Simulation summary

1T-ZrTe<sub>2</sub>, Au substitutional on Zr, substitution level 1/9
functional: r2SCAN+rVV10
a: 4.009 Å
lattice parameter c: 6.677 Å
avg. dopant–NN distance (6 neighbors): 2.905 Å
atomic volume change ΔΩ/Ω<sub>0</sub>: -0.495 %